YAuAl$_4$Si$_2$ in R$\bar{3}$m, No. 166 | r2SCAN | B$_0$: 95 GPa
NaLa$_2$(CO$_3$)$_3$F in P$\bar{6}$m2, No. 187 | r2SCAN | B$_0$: 98 GPa
VS$_2$ in R3m, No. 160 | r²SCAN+rVV10 | B$_0$: 49 GPa
ScMg2SnC in P4/mmm | r2SCAN | B$_0$: 85 GPa
NbPd$_6$Sb in P4/mmm, No. 123 | r2SCAN | B$_0$: 177 GPa
beta-SrCN$_2$ in R$\bar{3}$m, No. 166 | r2SCAN | B$_0$: 62 GPa
NiSeO3·2H2O in P21/c | r²SCAN+U | B$_0$: 55 GPa
MgF2 in Pa-3 | r2SCAN | B$_0$: 116 GPa [measured: bulk modulus 123 GPa (PdF2 type)]
C$_{14}$H$_{12}$O$_5$S in P$\bar{1}$, No. 2 | r²SCAN+rVV10 | B$_0$: 11 GPa
Sr$_2$AgAu in Amm2, No. 38 | r2SCAN | B$_0$: 36 GPa
AgIn$_3$Se$_5$ in P1, No. 1 | r²SCAN+rVV10 | B$_0$: 35 GPa
TaSe2 in Pm | r²SCAN+rVV10 | B$_0$: 47 GPa [measured: TaSe2 (phase not stated): bulk modulus 44 GPa]
YCuSnSe$_3$ in P2$_1$/m, No. 11 | r2SCAN | B$_0$: 38 GPa
Y$_2$ZnIn$_3$ in Pmm2, No. 25 | r2SCAN | B$_0$: 68 GPa
CaMg$_4$Si$_3$ in P4/mmm, No. 123 | r2SCAN | B$_0$: 59 GPa
SrPdCl$_6$ in R$\bar{3}$m, No. 166 | r²SCAN+rVV10 | B$_0$: 23 GPa
weberite-type Na$_2$MgInF$_7$ | r2SCAN | B$_0$: 57 GPa
GeIrSe in P2$_1$/c, No. 14 | r2SCAN | B$_0$: 145 GPa
La$_2$FeGeO$_6$ in P$\bar{1}$, No. 2 | r²SCAN+U | B$_0$: 165 GPa
ScZrCoSi2 in C2/m | r2SCAN | B$_0$: 142 GPa
Mg2V3O8 in P63mc | r²SCAN+U | B$_0$: 152 GPa
BeS in P6$_3$mc, No. 186 | r2SCAN | B$_0$: 97 GPa [measured: BeS (F-43m): bulk modulus 105 GPa]
La$_2$YCuS$_5$ in Pnma, No. 62 | r2SCAN | B$_0$: 81 GPa
Ca$_{10}$Ge$_6$F in I$\bar{4}$2m, No. 121 | r2SCAN | B$_0$: 44 GPa